1. wurtzite AlN (P63mc), Sb on Al's site, charge +2: r²SCAN distance from Sb to N (the 3 nearest N) 1.98 Å, stretching force constant between Sb and N (the 3 nearest N) 16.9 eV/Å², distance from Sb to N (the 4th nearest N) 2.00 Å, stretching force constant between Sb and N (the 4th nearest N) 14.9 eV/Å²